First-principles data

ZrTi7C4 in Pm, No. 6, neutral V_Ti center (site 3 of 5), 36-atom host supercell
functional: LDA
electronic density of states near the Fermi level (within about 0.4 eV): 0.680 states/eV per atom

TiSi2 in P3212, Mg substituting for Ti, 1 in 9
functional: SevenNet-0 (machine-learned potential)
ΔE_sub: 2.6 eV

(11-20)-oriented BaSrBiAt surface in R3m, No. 160, 5.0 Å thick film
functional: PBEsol
γ_surf: 0.4 J m⁻²

BaSr2S3 in Immm, No. 71, Lu_Sr center, site fraction 1/10
functional: r²SCAN
ΔE_sub: 1.2 eV

Ir2ZnAl, (110)-oriented slab, ≈13 Å thick, Ir → Co substitution at the outermost Ir sites
functional: HISS
net spin moment: 0.3 Bohr magnetons per atom

In7As5Sb2 in Immm, No. 71, neutral V_As center (site 1 of 3), 28-atom host supercell
functional: LDA
electronic density of states near the Fermi level (within about 0.4 eV): 0.457 states/eV per atom

Sc4Te3Se in C2/m
functional: r²SCAN
formation energy: -1.4 eV atom⁻¹

stannite Cu2ZnSiTe4 in I-42m, No. 121, Ag_Zn center, site fraction 1/4
functional: HSE06
remark: doubtful: it includes the strain energy of another functional's geometry
ΔE_sub: 1.1 eV

YSc2Al2N5 in C2/m
functional: r²SCAN
average nearest-neighbor distance around Al (CN = 6): 2.148 Å

A15 V3Au, Ge_V center, site fraction 1/24
functional: r2SCAN+SOC
electronic density of states near the Fermi level (within about 0.4 eV): 1.216 states/eV per atom

(001)-oriented Tl2HgSiTe4 surface in I-42m, No. 121, 17.5 Å thick film
functional: HSE06
work function φ: 5.3 eV

CsRbIn2O2 in Cm
functional: r²SCAN
direction-averaged hole mass m_h (harmonic mean): 1.088 m_e

MgCd2ZnS4 in R3m, No. 160, neutral V_S center (next to 3 Mg and 1 Zn), 32-atom host supercell, chemical potentials taken from the elemental phases
functional: HSE06
remark: doubtful: it includes the strain energy of another functional's geometry
defect formation enthalpy ΔH_f: 4.3 eV

MgCeNi4 in F-43m, No. 216, Li_Mg center, site fraction 1/8
functional: optPBE-vdW
max. atomic spin moment m_s: 0.052 μ_B

MgIn2As2, (10-10) film, about 10 Å thick (on the ordered crystal's own axes), with Ga for the outermost In
functional: HSE03
calculated VBM–CBM gap: 0.0 eV

PdNiGe in P31m, Ga substituting for Ge (next to 6 Ni and 3 Pd), 1 in 9
functional: r²SCAN
ΔE_sub: 0.1 eV